DFT results

When the reaction RuO4* → RuO3* + O* on Ru(10-15) precovered with 8.9 O per nm² (1.35 nm² cell) is calculated with RPBE//rev-vdW-DF2 (remark: the barrier may be too high, as the path starts above the reactants' lowest state; the layer rearranges into a higher form than its reference, and a lower one may exist; the search may have missed a lower arrangement of the layer; the saddle is mainly another motion than the bond's breaking), the apparent activation energy relative to the gas-phase reactant is -1.06 eV and the transition-state destabilisation relative to the clean surface, both energies referenced to the gas (positive = less stable) is 3.52 eV.

When MoO2Cl2(ads) → MoOCl2(ads) + O(ads) on Mo(110) at a H precoverage of 5.3 nm⁻² (1.12 nm² cell) is calculated with RPBE//rev-vdW-DF2, the apparent activation energy relative to the gas-phase reactant is -2.63 eV and the transition-state destabilisation relative to the clean surface, both energies referenced to the gas (positive = less stable) is 0.18 eV.

We ran r2SCAN+rVV10//rev-vdW-DF2 on C2H2* dissociation to 2 CH* on Ir(111) pre-covered with 16.5 Si atoms/nm² (1.03 nm² cell) (remark: the same calculation in rev-vdW-DF2 missed its lab check on clean surfaces' barriers; the layer has a lower arrangement that the search missed; the surface itself rearranges; the layer is metastable) and found that its apparent activation energy relative to the gas-phase reactant is -1.81 eV.

We ran RPBE//rev-vdW-DF2 on the transfer of one C2H5 group from adsorbed Al(Me-amd)(C2H5)2 to the Al/Rh-terminated RhAl(110) surface to leave adsorbed Al(Me-amd)(C2H5) (Me-amd: N,N'-dimethylacetamidinate) (remark: the top lies below the separated reactants or products) and found that its apparent activation energy relative to the gas-phase reactant is 0.40 eV.

We ran RPBE//rev-vdW-DF2 on the reaction C6H6* → cyclo[CCHCHCHCHCH]* + H* on Si-terminated tetragonal MoSi2(112) precovered with 16.9 Si per nm² (1.24 nm² cell) (remark: the layer has a lower arrangement that the search missed; the surface itself rearranges; counts from the reactant's rearranged layer; the top may be too high, as its layer is in a higher form than the reactant's) and found that its apparent activation energy relative to the gas-phase reactant is 2.19 eV and its transition-state destabilisation relative to the clean surface, both energies referenced to the gas (positive = less stable) is 1.08 eV.

We ran RPBE//rev-vdW-DF2 on the reaction AlH3(N(CH3)3)* → AlH2(N(CH3)3)* + H* on Al-terminated θ-CuAl2(001) precovered with 2.2 acac per nm² (1.83 nm² cell, acac: acetylacetonate) (remark: the layer has a lower arrangement that the search missed; the barrier may be too high, as the path starts above the reactants' lowest state; the layer rearranges into a higher form than its reference, and a lower one may exist) and found that its apparent activation energy relative to the gas-phase reactant is 1.12 eV.

We ran rev-vdW-DF2 on O2(a) → 2 O(a) over Rh(111) predosed with O to 6.0 atoms/nm² (1.01 nm² cell) (remark: this method missed its lab check on clean surfaces' barriers; any barrier to entering the layer is left out) and found that its apparent activation energy relative to the gas-phase reactant is -0.92 eV.

When the reaction CO2* → CO* + O* on Si-terminated CoSi2(111) precovered with 3.6 CO per nm² (1.12 nm² cell) is calculated with r2SCAN+rVV10//rev-vdW-DF2 (remark: the same calculation in rev-vdW-DF2 missed its lab check on clean surfaces' barriers; any barrier to entering the layer is left out), the apparent activation energy relative to the gas-phase reactant is -0.19 eV.

When AlH2(N(CH3)2)(ads) → AlH(N(CH3)2)(ads) + H(ads) on IrAl(110) (Al/Ir-terminated) is calculated with rev-vdW-DF2 (remark: this method missed its lab check), the apparent activation energy relative to the gas-phase reactant is -3.53 eV.